DFT results

At the PET-OMAD-S (machine-learned potential) level, NbRu2Mo5 (I4/mmm) shows an enthalpy of formation of 0.10 eV atom⁻¹.